First-principles data

monoclinic Y₆TaNbO₁₄ [#12] by r2SCAN meta-GGA → theoretical band gap 3.4 eV
cubic Zn₄SnSiO₈ [#216], P_O defect (1-fold site), 1 out of 32 by r2SCAN meta-GGA → substitution energy 5.8 eV
4H-ZnS [#186], (101̄0) surface plane, 10.0 Å thick film by DFT (PBE) → electron affinity 3.9 eV [expt.: ZnS (cubic, F-43m): electron affinity 3.9 eV (298 K)]
monoclinic Cd₄P₆ICl [#5] by PET-OMAD-S (machine-learned potential) → elastic Debye temperature 255.5 K